Computed values

harmonic transition-state theory on r²SCAN+rVV10//rev-vdW-DF2 run on reaction Ru(tmm)(CO)3* → Ru(CH2C(CH)CH2)(CO)3* + H* on Ru(0001) precovered with 7.5 CO per nm², 1.59 nm² cell, tmm: trimethylenemethane (remark: the same calculation in rev-vdW-DF2 missed its lab check on clean surfaces' barriers; may be too fast, as any rise to the separated fragments isn't counted) finished: base-10 logarithm of the forward reaction rate constant in s⁻¹ at 200 °C = 9.6, base-10 logarithm of the forward reaction rate constant in s⁻¹ at 300 °C = 10.3, base-10 logarithm of the forward reaction rate constant in s⁻¹ at 400 °C = 10.7, log10(reaction probability per collision from the gas) at 300 °C, site blocking by the layer ignored = 0.0
harmonic transition-state theory on optB88-vdW//rev-vdW-DF2 run on the reaction Ir(hfac)(CO)2* → Ir(CO)2* + hfac* on Ir(111) precovered with 11.2 Al per nm², 1.61 nm² cell, hfac: hexafluoroacetylacetonate (remark: the same calculation in rev-vdW-DF2 missed its lab check on clean surfaces' barriers; the surface itself rearranges; it may split as it lands; the search may have missed a lower arrangement of the layer; the saddle is mainly another motion than the bond's breaking; may be too fast, as any rise to the separated fragments isn't counted; further bonds break past the saddle) finished: base-10 logarithm of the forward reaction rate constant in s⁻¹ at 200 °C = 11.3, base-10 logarithm of the forward reaction rate constant in s⁻¹ at 300 °C = 11.5, base-10 logarithm of the forward reaction rate constant in s⁻¹ at 400 °C = 11.7
harmonic transition-state theory on optB88-vdW//rev-vdW-DF2 run on (CH3)3CNH2* → CH3C(CH2)(CH3)NH2* + H* on Cp-precovered Mo(110) (2.3 Cp/nm²), surface cell area 1.75 nm² (remark: the same calculation in rev-vdW-DF2 missed its lab check on clean surfaces' barriers; may be too fast, as any rise to the separated fragments isn't counted) finished: base-10 logarithm of the forward reaction rate constant in s⁻¹ at 200 °C = 5.2, base-10 logarithm of the forward reaction rate constant in s⁻¹ at 300 °C = 6.4, base-10 logarithm of the forward reaction rate constant in s⁻¹ at 400 °C = 7.3
harmonic transition-state theory on RPBE//rev-vdW-DF2 run on the reaction Rh(C2H4)2(acac)* + H* → Rh(C2H4)2* + Hacac* on Rh(111) precovered with 10.2 H per nm², 1.57 nm² cell, Hacac: acetylacetone (enol), acac: acetylacetonate (remark: only an estimate, as no saddle converged; may be too fast, as any rise to the separated fragments isn't counted) finished: lg(k_f/s⁻¹) at 200 °C, site-normalised, unit coverages = 6.9, lg(k_f/s⁻¹) at 300 °C, site-normalised, unit coverages = 8.4, lg(k_f/s⁻¹) at 400 °C, site-normalised, unit coverages = 9.5